First-principles data

formula, space group, system, theory, remark, result
trigonal AlCu₂(101̄0) surface, #164, 14.2 Å thick film, r²SCAN+D3(BJ)-ATM, "doubtful: the cells may differ in a second way, such as a distortion that only some of them made, so their differences needn't come from the stated change", electron work function 4.37 eV
orthorhombic C2A, #69, "In_Al (4-fold site), substituted fraction x = 1/8", LDA, doubtful: it includes the strain energy of another functional's geometry, ΔE_sub 4.43 eV
TaNb2WS8, Pmm2, "As substituting for S (next to 1 Nb and 2 Ta), 1 in 16", HSE, -, D(E) averaged from about 0.4 eV below to about 0.4 eV above EF 0.379 states/eV per atom
RbKBi2O4, C2, "(100) surface, 16.3 Å film", GGA-PBEsol, -, computed energy gap 1.89 eV
tetragonal Al₄Cu₄La₃, #121, "Ag_Cu, substituted fraction x = 1/12", SOGGA, -, D(E) averaged from about 0.4 eV below to about 0.4 eV above EF 0.587 states/eV per atom
rhombohedral AuCoLa₆Rh₂, #146, "v_Rh⁰ (next to 1 Au and 6 La), 30 atoms per supercell", GGA-PBEsol, -, average outward breathing displacement of the defect's nearest neighbours 0.036 Å; largest displacement magnitude among host-lattice atoms 0.092 Å
tetragonal AgCu₂Pt, #123, "Ni_Ag, substituted fraction x = 1/8", r²SCAN, -, unit-cell parameter a 2.791 Å; lattice constant c 7.017 Å; ⟨d⟩ from the doped site to its 12 NNs 2.653 Å; atomic volume change ΔΩ/Ω0 -1.414 %
hexagonal Ba₅Ga₅Si, #187, "Siᵢ⁰, 33 atoms per supercell", r²SCAN, -, D(E) averaged from about 0.4 eV below to about 0.4 eV above EF 0.408 states/eV per atom
orthorhombic lutetium scandium oxide(100) surface, #62, 8.4 Å thick film, HSE, -, computed energy gap 4.45 eV
Ag₂AlTi, -, "slab model of the (110) surface, ~8 Å thick, outermost Ti replaced by W", GGA-PBEsol, -, electron work function 4.54 eV
orthorhombic In₂LaPd(001) surface, #63, 11.2 Å thick film, GGA-PBEsol, -, D(E) averaged from about 0.2 eV below to about 0.2 eV above EF 0.634 states/eV per atom
tetragonal dizirconium silicide, #140, "Na_Si, substituted fraction x = 1/8", r²SCAN, -, ΔE_sub 5.11 eV
monoclinic Ag₄AsSb₃Se₄, #6, -, LDA, -, D(E) averaged from about 0.4 eV below to about 0.4 eV above EF 0.108 states/eV per atom
orthorhombic Ag₁₃Pd₃, #38, "Li_Pd (next to 11 Ag and 1 Pd), substituted fraction x = 1/6", vdW-DF3-opt1, doubtful: it includes the strain energy of another functional's geometry, ΔE_sub -0.36 eV
monoclinic Cu₃SbSeTe₃, #8, -, PET-OMAD-S (machine-learned potential), -, mean atomic volume 26.0 Å^3/atom
V4InC2Sb, P-6m2, "(11-20) surface, 4.6 Å film", GGA-PBEsol, -, D(E) averaged from about 0.2 eV below to about 0.2 eV above EF 0.774 states/eV per atom
hexagonal BaSnZn(112̄0) surface, #194, 4.6 Å thick film, r²SCAN+SOC, -, computed energy gap 0.50 eV
tetragonal Au₄BiPd₃, #139, "v_Bi⁰, 32 atoms per supercell", r²SCAN, -, D(E) averaged from about 0.4 eV below to about 0.4 eV above EF 0.473 states/eV per atom
orthorhombic BiLiSr, #62, "Na_Sr, substituted fraction x = 1/8", GGA-PBEsol, -, ΔE_sub 1.47 eV
CdZn4Se2Te3, Cm, "Sb substituting for Te (next to 3 Cd and 1 Zn), 1 in 9", GGA-PBEsol, "doubtful: the moment doesn't fit the electron count, so bands are partly filled on this k-mesh", total magnetization of the cell 0.556 Bohr magnetons; largest local magnetic moment (spin contribution) 0.106 Bohr magnetons
tetragonal Cr₂VW, #123, -, OFR2, -, D(E) averaged from about 0.4 eV below to about 0.4 eV above EF 0.632 states/eV per atom
trigonal Ge₆SSe₃Te₂, #156, -, r²SCAN, -, unit-cell parameter a 3.987 Å; lattice constant c 21.42 Å
Ag7Al, Fm-3m, "neutral Al vacancy, 32-atom cell", HSE, -, D(E) averaged from about 0.4 eV below to about 0.4 eV above EF 0.226 states/eV per atom
trigonal NbS₂Se₂W, #156, "v_Se⁰ (site 4 of 4), 48 atoms per supercell", rVV10, -, D(E) averaged from about 0.4 eV below to about 0.4 eV above EF 0.345 states/eV per atom
orthorhombic barium zinc oxysulfide, #29, "Sᵢ⁰, 32 atoms per supercell", r²SCAN, -, largest displacement magnitude among host-lattice atoms 1.451 Å
Ta3W2Mo2, P-1, "(001) surface, 11.9 Å film", EAM (force field), -, E_surf 2.68 J m-2
wurtzite-derived Mg₂N₃Sb, -, -, HISS+SOC, -, computed energy gap 3.56 eV
trigonal AlCNbZr, #164, "Ge_Al, substituted fraction x = 1/8", GGA-PBEsol, -, D(E) averaged from about 0.4 eV below to about 0.4 eV above EF 0.374 states/eV per atom
KMnCl3, P4/mbm, "(100) surface, 10.3 Å film", TPSS, not the ground state; doubtful: it includes the strain energy of another functional's geometry, E_surf 0.14 J m-2
monoclinic BLaPtRh₂, #10, "Hf_La, substituted fraction x = 1/6", GGA-PBEsol, -, ΔE_sub 0.09 eV
wurtzite indium monoantimonide, -, "Ir_In, 5.56% Ir-doped", r²SCAN, -, unit-cell parameter a 4.602 Å; lattice constant c 7.569 Å; ⟨d⟩ from the doped site to its 4 NNs 2.551 Å; atomic volume change ΔΩ/Ω0 -1.456 %
CaAgBi, Cmc21, "Mg substituting for Ag, 1 in 8", PET-OMAD-S (machine-learned potential), -, ΔE_sub 0.04 eV